DFT results

FeB-type TiSi (Pnma), element: Si, temperature: 1400, vacancies: 2
functional: PET-MAD, by classical dynamics
remark: an upper limit
log₁₀ D*(Si) (value or upper bound, 1400 K, 2% Si vacancies, uMLIP MD): -8.34 cm²/s